Simulation summary

- CH3CH(CH3)CH(CH3)CH3 on Al/Ru-terminated RuAl(110): rev-vdW-DF2 (remark: this method missed its lab check) adsorption energy ΔE_ads (exothermic negative) -0.78 eV, ΔE_form (ref. CH4(g) and H2(g)) 2.39 eV
- CO on F/Mo(110) at an F precoverage of 10.7 atoms/nm², in-plane cell area 1.12 nm²: RPBE//rev-vdW-DF2 (remark: the same calculation in rev-vdW-DF2 missed its lab check on clean surfaces; the layer rearranges into a higher form than its reference, and a lower one may exist; the layer has a lower arrangement that the search missed) adsorption energy ΔE_ads (exothermic negative) -1.13 eV, change in E_ads with respect to the pristine surface (positive = less strongly bound) 0.32 eV
- NO adsorbed on the (0001) surface of ruthenium precovered with 0.6 p-cymene per nm², 1.59 nm² cell, cymene: p-cymene: r2SCAN+rVV10//rev-vdW-DF2 (remark: the same calculation in rev-vdW-DF2 missed its lab check on clean surfaces) adsorption energy ΔE_ads (exothermic negative) -3.01 eV
- OH on the As-dimer-terminated GaAs(100)-(2×2) surface with one H on each dimer, molecular adsorption, coverage 0.78 nm⁻²: ωB97M-V//r2SCAN+rVV10 (remark: not checked against measurements; at best metastable, as a reacted form is lower in r2SCAN+rVV10; a bond of the surface opens) adsorbate binding energy Eb (more negative = stronger binding) -2.29 eV
- TaI5 adsorbed on the Al-terminated Al3Ta(110) surface pre-covered by 17.2 H nm⁻², in-plane cell area 1.4 nm²: RPBE//rev-vdW-DF2 (remark: the same calculation in rev-vdW-DF2 missed its lab check on clean surfaces; the surface itself rearranges; it may split as it lands; the search may have missed a lower arrangement of the layer; may include a further rebuilding of the surface) adsorption energy ΔE_ads (exothermic negative) -0.31 eV
- AlCl_ad on the RhAl(110) facet terminated by both Al and Rh and already bearing O adatoms at an areal density of 8.9 nm⁻², in-plane cell area 1.01 nm²: RPBE//rev-vdW-DF2 (remark: the same calculation in rev-vdW-DF2 missed its lab check on clean surfaces; the surface itself rearranges; the layer rearranges into a higher form than its reference, and a lower one may exist; may include a further rebuilding of the surface) adsorption energy ΔE_ads (exothermic negative) -3.98 eV, change in E_ads with respect to the pristine surface (positive = less strongly bound) -1.31 eV
- RuCp2 adsorbed on hydroxylated monoclinic ZrO2(-111), with 2.3 terminal OH, 2.3 bridging OH and 2.3 H2O per nm², coverage 0.75 per nm², intact: HSE06-D3//r2SCAN+rVV10 (remark: not checked against measurements) adsorbate binding energy Eb (more negative = stronger binding) -0.94 eV
- MoO2 adsorbed on Si-terminated Mo3Si(110) precovered with 8.9 O per nm², 1.35 nm² cell: r2SCAN+rVV10//rev-vdW-DF2 (remark: the same calculation in rev-vdW-DF2 missed its lab check on clean surfaces; the surface itself rearranges; the layer rearranges into a lower form than its reference; the layer has a lower arrangement that the search missed) adsorption energy ΔE_ads (exothermic negative) -6.20 eV, change in E_ads with respect to the pristine surface (positive = less strongly bound) -0.26 eV
- cyclo[C(CO)CHCHCHCH]* on Ir(100): rev-vdW-DF2 (remark: this method missed its lab check) adsorption energy ΔE_ads (exothermic negative) -4.08 eV, E_form (ref. H2O(g), CH4(g), H2(g)) 5.09 eV
- H2O adsorbed on the Si-terminated TaSi2(10-12) surface pre-covered by 11.8 O nm⁻², in-plane cell area 1.53 nm²: optB88-vdW//rev-vdW-DF2 (remark: the same calculation in rev-vdW-DF2 missed its lab check on clean surfaces; the surface itself rearranges; the layer rearranges into a lower form than its reference) adsorption energy ΔE_ads (exothermic negative) -0.90 eV, change in E_ads with respect to the pristine surface (positive = less strongly bound) -0.47 eV
- ZnEt2 adsorbed on bare α-Al2O3(1-102), molecular adsorption, coverage 0.82 nm⁻²: r2SCAN+rVV10 in VASP (remark: not checked against measurements) adsorbate binding energy Eb (more negative = stronger binding) -1.72 eV
- NbCl5 adsorbed on Si(111), with one H on each top Si atom, coverage 0.87 per nm², intact: RPBE-D3//r2SCAN+rVV10 (remark: not checked against measurements) adsorbate binding energy Eb (more negative = stronger binding) -0.39 eV
- Zr(NEtMe)4 adsorbed on Ge(100)-(2×1), with one H on each dimer atom, coverage 0.39 per nm², intact: HSE06-D3//r2SCAN+rVV10 (remark: not checked against measurements) adsorbate binding energy Eb (more negative = stronger binding) -0.92 eV
- SiH3(NMe2) adsorbed on fluorinated hexagonal La2O3(0001), with 15.0 F per nm², molecular adsorption, coverage 0.83 nm⁻²: r2SCAN+rVV10 (remark: not checked against measurements; one of several forms of this termination; the surface is metastable, as it has a lower form) adsorbate binding energy Eb (more negative = stronger binding) -1.01 eV
- CHCCHCO/Rh(100): optB88-vdW//rev-vdW-DF2 (remark: the same calculation in rev-vdW-DF2 missed its lab check) adsorption energy ΔE_ads (exothermic negative) -4.32 eV, E_form (ref. CH4(g), H2O(g), H2(g)) 4.11 eV
- Mo(CO)6 adsorbed on bare Ta(110), coverage 0.81 per nm², intact: rev-vdW-DF2 (remark: the same calculation in r2SCAN+rVV10 missed its lab check) adsorbate binding energy Eb (more negative = stronger binding) -8.72 eV
- CH4 adsorbed on Al/Co-terminated CoAl(110) precovered with 6.6 Al(CH3) per nm², 0.91 nm² cell: optB88-vdW//rev-vdW-DF2 (remark: the same calculation in rev-vdW-DF2 missed its lab check on clean surfaces) adsorption energy ΔE_ads (exothermic negative) -0.14 eV, change in E_ads with respect to the pristine surface (positive = less strongly bound) 0.01 eV
- W(NtBu)2(NMe2)2 adsorbed on fluorinated bixbyite Y2O3(111), with 3.1 bridging F per nm², molecular adsorption, coverage 0.52 nm⁻²: rev-vdW-DF2//r2SCAN+rVV10 (remark: not checked against measurements) adsorbate binding energy Eb (more negative = stronger binding) -1.69 eV
- Si2Cl6 adsorbed on bare AlN(10-10), coverage 1.08 per nm², intact: RPBE-D3//r2SCAN+rVV10 (remark: not checked against measurements; at best metastable, as a reacted form is lower in r2SCAN+rVV10) adsorbate binding energy Eb (more negative = stronger binding) -0.99 eV
- WCl5 on the hydroxylated (001) facet of monoclinic-phase HfO2 bearing 7.6 bridging OH nm⁻², molecular adsorption, coverage 0.95 nm⁻²: rev-vdW-DF2//r2SCAN+rVV10 (remark: not checked against measurements; a bond of the surface opens) adsorbate binding energy Eb (more negative = stronger binding) -2.30 eV
- SiMe4 adsorbed on fluorinated bixbyite In2O3(111), with 3.4 bridging F per nm², molecular adsorption, coverage 0.56 nm⁻²: HSE06-D3//r2SCAN+rVV10 (remark: not checked against measurements) adsorbate binding energy Eb (more negative = stronger binding) -0.79 eV
- hexafluorobutadiene adsorbed on bare TiN(111), ending in Ti, molecular adsorption, coverage 1.08 nm⁻²: r2SCAN+rVV10 (remark: this method missed its lab check; the slab's magnetism is unchecked; the slab's magnetism is probably much exaggerated; at best metastable, as a reacted form is lower in r2SCAN+rVV10) adsorbate binding energy Eb (more negative = stronger binding) -0.58 eV
- ZrCl4 adsorbed on clean zinc-blende ZnS(110), molecular adsorption, coverage 0.82 nm⁻²: rev-vdW-DF2//r2SCAN+rVV10 (remark: the same calculation in r2SCAN+rVV10 missed its lab check) adsorbate binding energy Eb (more negative = stronger binding) -1.09 eV
- MgCp2 adsorbed on chlorinated rutile TiO2(110), with 2.6 terminal Cl and 2.6 bridging Cl per nm², coverage 0.87 per nm², intact: RPBE-D3//r2SCAN+rVV10 (remark: not checked against measurements; depends on the slab's thickness) adsorbate binding energy Eb (more negative = stronger binding) -0.84 eV
- ZrCl4 on aluminum-terminated D0₂₃-structured ZrAl3(110): rev-vdW-DF2 (remark: this method missed its lab check) adsorption energy ΔE_ads (exothermic negative) -2.44 eV, formation energy w.r.t. Zr(s) + HCl(g) + H2(g) -7.95 eV
- AlCl₃ adsorbate on the Al₃Sc(111) slab with mixed Al–Sc termination and a pre-existing Br adlayer of 7.7 atoms/nm², in-plane cell area 1.16 nm²: r2SCAN+rVV10//rev-vdW-DF2 (remark: the same calculation in rev-vdW-DF2 missed its lab check on clean surfaces) adsorption energy ΔE_ads (exothermic negative) -0.69 eV
- SiHCl3 on CoSi2(111), Si-terminated, precovered with iPr-amd (1.3 nm⁻²), 1.49 nm² cell, iPr-amd: N,N'-diisopropylacetamidinate: r2SCAN+rVV10//rev-vdW-DF2 (remark: the same calculation in rev-vdW-DF2 missed its lab check on clean surfaces) adsorption energy ΔE_ads (exothermic negative) -0.42 eV
- ZnEt2 adsorbed on 4H-SiC(000-1), with one H on each top C atom, molecular adsorption, coverage 1.02 nm⁻²: r2SCAN+rVV10 (remark: not checked against measurements) adsorbate binding energy Eb (more negative = stronger binding) -0.49 eV
- WOF4_ad on the Si termination of tetragonal WSi2(112) already bearing F adatoms at an areal density of 14.5 nm⁻², in-plane cell area 1.24 nm²: r2SCAN+rVV10//rev-vdW-DF2 (remark: the same calculation in rev-vdW-DF2 missed its lab check on clean surfaces; the surface itself rearranges; the layer has a lower arrangement that the search missed; may include a further rebuilding of the surface) adsorption energy ΔE_ads (exothermic negative) -0.74 eV
- Ni(iPr-amd)2 adsorbed on Ni/Si-terminated NiSi(111) precovered with 7.8 Ni per nm², 1.54 nm² cell, iPr-amd: N,N'-diisopropylacetamidinate: r2SCAN+rVV10//rev-vdW-DF2 (remark: the same calculation in rev-vdW-DF2 missed its lab check on clean surfaces; the surface itself rearranges; close to its periodic image, so may depend on the cell's size) adsorption energy ΔE_ads (exothermic negative) -4.55 eV
- EtOH adsorbed on fluorinated wurtzite ZnO(0001), with 5.6 bridging F per nm², molecular adsorption, coverage 0.92 nm⁻²: r2SCAN+rVV10 (remark: not checked against measurements; the slab has an unscreened polarization field; a bond of the surface opens) adsorbate binding energy Eb (more negative = stronger binding) -1.41 eV
- pyridine adsorbed on α-cristobalite SiO2(101) with 4.9 NH2 per nm², molecular adsorption, coverage 0.61 nm⁻²: HSE06-D3//r2SCAN+rVV10 (remark: not checked against measurements; the surface is metastable, as it has a lower form) adsorbate binding energy Eb (more negative = stronger binding) -0.59 eV